Compound  Space group  System  Theory  Wavenumber of the lowest-lying optical phonon at the Brillouin zone centre (negative if imaginary) [1/cm]
rhombohedral NaSbSe$_{2}$  R$\bar{3}$m  ε$_{biax}$ = +1.5% in the (11$\bar{2}$0) plane, all other strains zero  DFT (PBEsol)  66.62
tetragonal ScAgAu  I4mm  -  BEEF-vdW  103.4